Calculated properties

| compound | case | method | remark | result |
|---|---|---|---|---|
| vacancy-compensated In-doped Pca2₁ HfO<sub>2</sub>, In on 6.25% of cation sites and vacancies on 1.56% of O sites | (111) film with ε<sub>xx</sub> = ε<sub>yy</sub> = -2% in the film plane, one Hf<sub>30</sub>In<sub>2</sub>O<sub>63</sub> SQS supercell, all polar units switched together via the tetragonal phase | DFT (PBEsol) | not checked against measurements; the tetragonal structure is distorted | switching barrier 45.1 meV per formula unit; energy of the reversed state relative to the start, with the dopants left in place 5.2 meV per formula unit; spontaneous polarization (half the charge switched along c) 53.3 μC/cm² |
| polar orthorhombic HfO<sub>2</sub> (space group Pca2_1) with 3.12% of the cations replaced by Ca and 3.12% by W | fully relaxed at zero stress, one Hf<sub>30</sub>CaWO<sub>64</sub> special quasirandom structure, uniform switching path that exchanges the polar and spacer layers | HSE06 on r²SCAN+rVV10 geometries | not checked against measurements; may be too low, as this method's own top may lie elsewhere; another path to the same state is lower | switching barrier 29.6 meV per formula unit |
| wurtzite GaN with In on 8.33% of the cation sites | (0001) film at +3% biaxial strain, one quasi-random Ga44In4N48 cell, uniform polarization reversal through the layered hexagonal structure | DFT (PBEsol) | not checked against measurements | switching barrier 407.5 meV per formula unit; energy of the reversed state relative to the start, with the dopants left in place 0.0 meV per formula unit; spontaneous polarization (half the charge switched along c) 120.4 μC/cm² |
| vacancy-compensated Lu-doped Pca2₁ HfO<sub>2</sub>, Lu on 6.25% of cation sites and vacancies on 1.56% of O sites | Hf<sub>30</sub>Lu<sub>2</sub>O<sub>63</sub> SQS (one configuration), (001) film strained biaxially by 0%, collective polarization reversal, anions crossing the cation planes, Pbcm-mediated | DFT-LDA | not checked against measurements | switching barrier 169.3 meV per formula unit; energy of the reversed state relative to the start, with the dopants left in place 2.3 meV per formula unit; spontaneous polarization (half the charge switched along c) 66.9 μC/cm² |